First-principles data

SrAgP (P6<sub>3</sub>/mmc), (11-20)-oriented surface, film thickness 4.4 Å; DFT (LDA); ionization potential (IP) 3.49 eV
Sr<sub>5</sub>N<sub>2</sub>Se<sub>2</sub> (C2/m), (110)-oriented surface, film thickness 9.2 Å; vdW-DF-cx; ionization potential (IP) 3.11 eV
double perovskite LiLa<sub>2</sub>SbO<sub>6</sub>, (010)-oriented surface, film thickness 8.6 Å; DFT-PBEsol; ionization potential (IP) 5.68 eV
CsSrBr3 (R-3), (11-20) surface, 8.1 Å film; DFT-HSE06; ionization potential (IP) 7.34 eV